Calculated properties

Formula & System & Functional & Remark & Result \\
\hline
oxygen vacancy (V_O) close to the interface between amorphous SiO2 and amorphous InGaZnO4 & within non-crystalline InGaZnO4, 2.2 Å from interface no. 1 & DFT-HSE06 & one site in one model; the glass itself may hold the carrier; a lower structure may be missing; this method missed its lab check & thermodynamic transition level ε(+2/0) relative to the valence band maximum of amorphous InGaZnO4 2.57 eV \\
O vacancy with added NH near the a-Al2O3/a-InGaZnO4 interface & within non-crystalline InGaZnO4, 0.7 Å from interface no. 2 & HISS & one site in one model; a metastable level in HSE06; the same calculation in HSE06 missed its lab check & thermodynamic transition level ε(+1/0) relative to the valence band maximum of amorphous InGaZnO4 1.27 eV \\